Calculated properties

When TaPd (P4/nmm) is calculated with LDA, the computed bandgap is 0.00 eV.